crystal	case	theory	remark	nuclear quadrupole coupling constant C_Q of ⁷¹Ga [MHz]
a-InGaZnO4 at a low density of 5.53 g/cm³	Ga atom (bonded to 5 O at 1.86 to 2.23 Å), defect-free, quenched sample 2	HSE06 on r2SCAN geometries	such values missed their lab check; a learned potential made the glass; the sign means little, as η is near 1	-15.0